Computed values

We ran DFT (r2SCAN) on BeMg11B18O39 in P3m1 and found that its V/N is 9 Å³ per atom.

We ran DFT (r2SCAN) on PdCoFe5V in P4/mmm and found that its V/N is 12 Å³ per atom.

When ZrLu2CaTe6 in C2/m is calculated with r2SCAN+rVV10, the V/N is 32 Å³ per atom.

We ran DFT (r2SCAN) on Ir2Se3O9 in P63/m and found that its V/N is 18 Å³ per atom.